Calculated properties

With DFT (r2SCAN), we obtain for a mercury atom occupying a cadmium lattice site (HgCd) (site 4 of 7) in Cd7Se2Te5 [R3m] (substituted fraction x = 1/21) an a-axis lattice constant of 4.556 Å, a unit-cell edge length c of 78.03 Å, a ⟨d⟩ from the doped site to its 4 NNs of 2.779 Å and a relative change in mean atomic volume of 0.129 %.

With TM, we obtain for the (110) surface of MnPdAl2 [P4/mmm] (8.0 Å film) a density of electronic states g(E) within roughly 0.2 eV on either side of the Fermi level of 0.483 states/eV per atom, a spin polarisation near the Fermi level of -21.45 % and a largest local magnetic moment (spin contribution) of 3.107 μ_B.